DFT results

When Ga3Cu3SiSe8 in P-4 is calculated with HSE06, the calculated largest energy gap near the Fermi level is 1.991 eV and the calculated electronic gap between occupied and empty levels is 1.991 eV.